First-principles data

With GW (G0W0@PBE), we obtain for cubic tungsten(VI) oxide a calculated smallest direct gap of 2.329 eV. In experiments on WO3 (P21/c), the smallest direct gap is 3.5 eV (direct optical gap, photoelectrochemical).